Simulation summary

crystal	symmetry	system	functional	remark	result
Sc8Te3Se	Amm2	-	r²SCAN	-	computed VBM–CBM gap 0.00 eV
Nb2MoNi	Fm-3m	-	PET-OMat-S (machine-learned potential)	without LO-TO splitting	highest Γ-point phonon frequency 220 1/cm
Pd2Co3Pt2Ni	I-4m2	+0.75% biaxial strain in the (100) plane	HSE06	-	computed VBM–CBM gap 0.00 eV
Al2Ti2O7	C2/c	-	PBEsol	-	electron effective mass 2.43 mₑ
CH4N2Te	Pnma	-	r2SCAN+D3(BJ)	-	average volume per atom 13.6 Å3/atom
H4NiO2Br2	C2/m	-	PBEsol	-	formation enthalpy -0.86 eV/atom
PbCdSe2	P3m1	at 4 GPa	HSE06	-	computed VBM–CBM gap 1.29 eV
BaCdPt	P4/nmm	+2.4% biaxial strain in the (001) plane	HSE06	-	density of electronic states g(E) within roughly 0.2 eV on either side of the Fermi level 0.208 states/eV per atom
YCu2P2Te2O4	I4/mmm	-	rev-vdW-DF2	-	average volume per atom 15.7 Å3/atom
C2H4S2	Pna21	at 4.5 GPa	r2SCAN+D4	-	computed minimum direct band gap 2.182 eV
MgZr4N5	Immm	+3% biaxial strain in the (001) plane, other dimensions held	r²SCAN	-	density of electronic states g(E) within roughly 0.2 eV on either side of the Fermi level 0.259 states/eV per atom; energy difference ΔE with respect to the unstrained lattice 36.76 meV atom⁻¹; half-trace of the in-plane stress tensor (compression negative) 15.57 GPa
ordered AlP0.25As0.25Sb0.5	Cm	+3% uniaxial strain along [001]	HSE06	-	electron effective mass 0.32 mₑ
Ca3Ni8In	R3m	at 15 GPa	PBEsol	-	density of electronic states g(E) within roughly 0.4 eV on either side of the Fermi level 0.731 states/eV per atom
C26H16Te2	P2/c	-	HSE06+D3(BJ)	doubtful: it includes the strain energy of another functional's geometry	formation enthalpy 0.09 eV/atom
Ta4Ag	I4/m	-	LDA	doubtful: it includes the strain energy of another functional's geometry	formation enthalpy 0.20 eV/atom
Al7N5P2	R3m	-	PET-OMat-S (machine-learned potential)	-	formation enthalpy -0.95 eV/atom